First-principles data

formula & symmetry & case & functional & remark & result \\
\hline
Sc2Ti3N4 & P-3m1 & - & SCAN & - & electronic DOS in a window of about ±0.2 eV centered on the Fermi energy 0.417 states/eV per atom \\
Cu$_{2}$MnNi$_{5}$ & I4/mmm, no. 139 & external pressure of 12 GPa & GGA-PBEsol & - & electronic DOS in a window of about ±0.2 eV centered on the Fermi energy 1.155 states/eV per atom; electron spin polarization in an energy window around E$_{F}$ 1.72 %; largest local magnetic moment (spin contribution) 2.647 μB \\
Au$_{2}$Pd$_{6}$V & C2/m, no. 12 & +4.5% [001]/[010] shear strain & GGA-PBEsol & - & electronic DOS in a window of about ±0.2 eV centered on the Fermi energy 0.985 states/eV per atom; electron spin polarization in an energy window around E$_{F}$ 28.80 %; largest local magnetic moment (spin contribution) 0.707 μB; energy relative to the unstrained structure 9.046 meV atom⁻¹; shear stress 4.336 GPa \\
IrRb$_{4}$S$_{4}$ & C2/m, no. 12 & - & PBEsol+SOC & not the ground state & electronic DOS in a window of about ±0.2 eV centered on the Fermi energy 0.549 states/eV per atom; largest local magnetic moment (spin contribution) 1.204 μB; maximum absolute site-resolved orbital moment m$_{orb}$ 0.311 μB \\
BSnZr$_{2}$ & R-3m, no. 166 & - & HISS & - & electronic DOS in a window of about ±0.2 eV centered on the Fermi energy 0.216 states/eV per atom \\
In$_{5}$Ni$_{2}$ & C2/m, no. 12 & - & HSE06 hybrid DFT & - & electronic DOS in a window of about ±0.2 eV centered on the Fermi energy 0.357 states/eV per atom \\
DyGa$_{2}$LaNi$_{4}$ & P-6m2, no. 187 & - & GGA-PBEsol & - & electronic DOS in a window of about ±0.2 eV centered on the Fermi energy 1.375 states/eV per atom; electron spin polarization in an energy window around E$_{F}$ -57.03 %; largest local magnetic moment (spin contribution) 4.743 μB \\
N$_{2}$WZn & P6$_{3}$mc, no. 186 & external pressure of 5 GPa & r2SCAN meta-GGA & - & electronic DOS in a window of about ±0.2 eV centered on the Fermi energy 0.018 states/eV per atom \\
Hf$_{2}$N$_{4}$Zr$_{3}$ & P-3m1, no. 164 & external pressure of 12 GPa & TM & doubtful & electronic DOS in a window of about ±0.2 eV centered on the Fermi energy 0.420 states/eV per atom \\
As$_{2}$LiPdSr$_{2}$ & P-6m2, no. 187 & -1% [010] uniaxial strain & GGA-PBEsol & - & electronic DOS in a window of about ±0.2 eV centered on the Fermi energy 0.538 states/eV per atom; energy relative to the unstrained structure 0.707 meV atom⁻¹; axial stress under uniaxial loading (tensile positive) -0.989 GPa \\
AlC$_{2}$Hf$_{5}$ & P-6m2, no. 187 & - & GGA-PBEsol & - & electronic DOS in a window of about ±0.2 eV centered on the Fermi energy 0.385 states/eV per atom \\
CsMnF6 & R-3m & - & mTASK & doubtful: the average over energy may be far from the value at the Fermi level itself, and can even change the other way & electronic DOS in a window of about ±0.2 eV centered on the Fermi energy 0.921 states/eV per atom \\
CoPt2Pd & P4/mmm & - & TASK & - & electronic DOS in a window of about ±0.2 eV centered on the Fermi energy 0.782 states/eV per atom; average v$_{F}$ 4.893 10⁵ m/s; electron spin polarization in an energy window around E$_{F}$ -56.51 %; largest local magnetic moment (spin contribution) 2.302 μB \\
BaIn & P-1 & - & r2SCAN meta-GGA & - & electronic DOS in a window of about ±0.2 eV centered on the Fermi energy 0.692 states/eV per atom; G$_{VRH}$ 10.94 GPa; Young's modulus (Voigt–Reuss–Hill average) 28.47 GPa; ν$_{H}$ 0.301; isotropic aggregate V$_{P}$ 2.660 km/s; transverse elastic wave velocity in the polycrystal 1.419 km/s \\
Zr2WAl & P4/mmm & on the lattice of Ti2WAl & GGA-PBEsol & - & electronic DOS in a window of about ±0.2 eV centered on the Fermi energy 0.562 states/eV per atom; average v$_{F}$ 4.596 10⁵ m/s; G$_{VRH}$ 85.91 GPa; Young's modulus (Voigt–Reuss–Hill average) 231.0 GPa; elastic stiffness c11 340.4 GPa; elastic stiffness c12 226.1 GPa \\
Fe$_{2}$MnNi$_{4}$Pd & P4/mmm, no. 123 & - & HSE06 hybrid DFT & - & electronic DOS in a window of about ±0.2 eV centered on the Fermi energy 0.387 states/eV per atom; electron spin polarization in an energy window around E$_{F}$ -44.45 %; largest local magnetic moment (spin contribution) 3.751 μB \\